According to r2SCAN+rVV10, polar o-ZrO2 co-doped with cation-site Y (3.12%) and anion-site H (1.56%) (zero stress, one Zr31YO63H special quasirandom structure (SQS)) has an effective coordination number (ECN) of H of 3.0 and a d_mean(H), bond length of 2.156 Å.